DFT results

Crystal  Symmetry  System  Method  Remark  Result
C15 NbCr2  Fd-3m  -  WC  -  calculated band gap 0.0 eV
NbWSe4  Cm  on the lattice of NbWTe4  r2SCAN+rVV10  without LO-TO splitting  top optical phonon 271 cm⁻¹
SnGaMg<sub>4</sub>  P4/mmm  -  GGA-PBEsol  -  lowest optical phonon at the zone centre (negative if imaginary) 90.22 cm⁻¹; resistivity from phonons at 300 K (in the basal plane) 14.49 μΩ cm; resistivity from phonons at 300 K (along c) 16.58 μΩ cm; electron-phonon coupling constant λ 0.298; electrons' mean free path at 300 K 12.97 nm
SnZn<sub>2</sub>Ti<sub>3</sub>  P4/mmm  using the Ti<sub>3</sub>Zn<sub>2</sub>Ga cell parameters  HSEsol  -  calculated band gap 0.0 eV
Hg<sub>4</sub>Mg<sub>2</sub>Se<sub>5</sub>S  Cm  -  PET-OMAD-S (machine-learned potential)  -  energy of formation -0.5 eV per atom
TiCr2SiC4  P3m1  -  MACE-MPA-0 (machine-learned potential)  -  lowest optical phonon at the zone centre (negative if imaginary) 124.8 cm⁻¹
Li<sub>4</sub>NI  R-3m  -  GGA-PBEsol  -  elastic constant C33 68.71 GPa; elastic constant C44 24.76 GPa; Poisson's ratio (Hill average) 0.239; longitudinal speed of sound in a polycrystal 4.710 km/s; transverse speed of sound in a polycrystal 2.758 km/s; elastic Debye temperature 367.1 K
In<sub>2</sub>AuLa<sub>3</sub>  P4/mmm  -  r²SCAN  -  volume 30 Å³ per atom